Q: What does r²SCAN+SOC give for the (100) facet of TaSiP in P4/nmm (slab thickness = 10.2 Å)?
A: The work function is 4.6 eV.

Q: What does DFT (r2SCAN) give for the (10-10) facet of RhZn2Al6 in P-62m (slab thickness = 6.1 Å)?
A: The work function is 4.5 eV.

Q: What does DFT (r2SCAN) give for Ag(Zn) in Pd7Au3Zn2 in Fmmm (site fraction 1/6)?
A: The length of lattice vector a is 5.665 Å, the unit-cell parameter b is 7.695 Å, the unit-cell parameter c is 16.96 Å, the average bond length at the dopant site (12 nearest neighbors) is 2.826 Å and the relative change in volume per atom is 0.627 %.

Task: estimate the PET-OMat-S+D3(BJ) (machine-learned potential) result for As(Se) in ordered CdSe0.5Te0.5 in Pmc21 (site fraction 1/8).
Answer: substitutional energy 1.5 eV